Calculated properties

SbSiTe₃ (R-3) by r2SCAN+D4 → Te vacancy formation energy E_vac at the surface 1.61 eV